Calculated properties

crystal & space group & case & theory & net magnetization [μB per atom] \\
\hline
Co$_6$Ge$_6$V & P6/mmm & fixed HfCo$_6$Ge$_6$ cell & optB86b-vdW & 0.13 \\
Cu$_8$V & I4/mmm & fixed VRh$_8$ cell & r²SCAN+D3(BJ) & 0.34 \\
CGaMnW & P-6m2 & - & DFT-PBEsol & 0.35 \\
CaWMnP2 & I-4m2 & +2% uniaxial strain along [100] & PBEsol+SOC & 0.46 \\